Computed values

At the r2SCAN+rVV10 level, Cu(111) on Nb2O5(100) (B-type pentoxide structure) shows an interfacial separation of 2.02 Å.
According to r2SCAN+rVV10, Cu(111) on InTaO4(010) (wolframite structure) has an interfacial separation of 1.87 Å.